Calculated properties

Mo(110) (clean surface), surface Mo atom (bonded to 10 Mo, and to Zn of the adsorbate; level with the adsorbate-free surface's top heavy atom; one of 4 alike) beside the adsorbed product of the step ZnEt* → Zn* + Et* (earlier: ZnEt2 dissociates at its bond to Et), coverage 0.89 per nm² / RPBE ΔSCF on r2SCAN+rVV10 geometries (remark: its lab check passed, but had no case like this; the product may have lower forms) / binding energy E<sub>b</sub> of the molybdenum 3d5/2 level with respect to the Fermi energy after calibration to one experimental line: 227.58 eV / Mo 3d5/2 BE shift from the substrate signal: -0.32 eV